First-principles data

We ran DD-RSH-CAM on the molybdenum interstitial in zinc blende GaP (remark: a lower state may be missing; less sure for a partly filled d or f shell; this method missed its lab check) and found that its (2+/+) CTL above the VBM is 0.55 eV, its (2+/+) CTL below the CBM is 1.76 eV, its (+/0) CTL above the VBM is 1.09 eV and its donor ionization energy (+/0) is 1.22 eV. When the gas-phase reaction Al(CH3CH(CH2)CH3)2(Me-amd) → Al(CH3CH(CH2)CH2)(Me-amd) + CH3CH(CH3)CH3 (Me-amd: N,N'-dimethylacetamidinate) is calculated with r2SCAN+rVV10//PBE0-D3(BJ) (remark: not checked against measurements), the molar enthalpy of reaction at 298 K is 91.0 kJ/mol. When a free-standing (101) film of 8 cation layers cut from polar orthorhombic (Pca21) ZrO2 (polar axis c, at +1.5% biaxial strain, bare) is calculated with r2SCAN+rVV10 (remark: not checked against measurements; it may have no barrier to the lower form; only metastable), the effective coordination number in cation layer 7, counted from the positively polarized surface is 5.8 and the effective coordination number in cation layer 8, counted from the positively polarized surface is 5.0. We ran ωB97M-V//ωB97X-D3(BJ) on gaseous LaS (name: lanthanum monosulfide) (remark: not checked against measurements) and found that its vertical ionisation energy (VIE) is 5.50 eV, its adiabatic ionization potential is 5.43 eV, its vertical first electron affinity is 1.34 eV, its adiabatic electron affinity is 1.37 eV and its first VDE of the corresponding monoanion is 1.41 eV. When CH3C(CH2)(CH3)N adsorbed on Al-terminated Al3Ta(110) is calculated with rev-vdW-DF2 (remark: this method missed its lab check), the formation energy E_f with respect to gaseous CH4, NH3 and H2 is 2.36 eV. We ran rev-vdW-DF2//r2SCAN+rVV10 on the reaction Mg(C5H5)2(g) + NH2* → NH(MgC5H5)* + C5H6(g) (exchange with a surface group; the two bonds swap partners) at a surface Ga atom on otherwise adsorbate-free Al0.25Ga0.75N(10-10) surface (adjacent N-H group, surface supercell of 1.29 nm²) (remark: not checked against measurements; a higher saddle may lie on the way; one random arrangement of the alloy; the saddle covers only a later part of the step) and found that its ΔE‡_overall, largest rise from any state to a subsequent one, desorption step included is 1.56 eV. We ran HSE06-D3(BJ)//r2SCAN+rVV10 on the reaction Ba* + 2 F* → Ba vacancy + BaF2(g) at a top Ba atom (originally bonded to 7 F) on (111) facet of BaF2 (1.48 nm² surface cell) (remark: not checked against measurements) and found that its energy required for desorption of the etch product is 5.87 eV. When Sr-substituted polar orthorhombic ZrO2 with Sr on 6.25% of cation sites and 3.12% of the O sites vacant to compensate it ((001) film, in-plane biaxial strain 0%, a single quasi-random Zr30Sr2O62 configuration) is calculated with r2SCAN+rVV10, the CN_eff(Sr) is 6.2, the mean bond distance of Sr to its bonded neighbours is 2.456 angstrom, the CN_eff(Zr) is 6.5, the mean bond distance of Zr to its bonded neighbours is 2.139 angstrom, the CN_eff(O) is 3.3 and the mean bond distance of O to its bonded neighbours is 2.142 angstrom. When F interstitial in amorphous Ga-Zn-O (Ga:Zn = 5:1) (site of a twofold-coordinated fluoride anion at charge -1, F–Ga distances of 1.93 and 2.18 Å, Fermi energy at the conduction band edge, with respect to ½F2) is calculated with HSE06 (relaxed in HSE06) (remark: a learned potential made the glass; not checked against measurements; one site in one model), the E^f (q = -1) is -3.51 eV. When interstitial molecular H2 in amorphous indium zinc oxide (In:Zn = 1:3) is calculated with DD-PBE0 (remark: a learned potential made the glass; not checked against measurements), the spread (1σ) over sites adjacent to voids in the lowest elementary-step barrier for H2 cleavage into one cation-bound H and a hydroxyl at charge 0 is 0.15 eV and the H2 migration barrier standard deviation (lowest single hop per site, over sites next to voids, defect charge 0) is 0.55 eV. When an oxygen divacancy in wurtzite OZn (P6_3mc) (net magnetization 0 μB (q = +2), 1 μB (q = +1)) is calculated with DD-r2SCAN (remark: one charge is never the lowest (negative U); from an extrapolated curve; such values missed their lab check), the relaxation energy in charge state +1, from the equilibrium geometry of charge state +2 is 1.04 eV and the Huang–Rhys factor on the q = +1 potential energy surface, starting from the q = +2 structure is 58. When the reaction O-H* + HfCp(OMe)3 → O-Hf(C5H5)(OMe)2* + MeOH (HfCp(OMe)3 = (cyclopentadienyl)trimethoxohafnium) on wurtzite CoO(0001) with 5.7 bridging OH per nm² (a model of cobalt's native oxide) (1.40 nm² cell) is calculated with optB88-vdW//r2SCAN+rVV10 (remark: r2SCAN+rVV10 missed its lab check on barriers; includes a rearrangement of the surface; this method nearly closes the oxide's gap), the activation energy Ea referenced to the adsorbed state is 0.51 eV.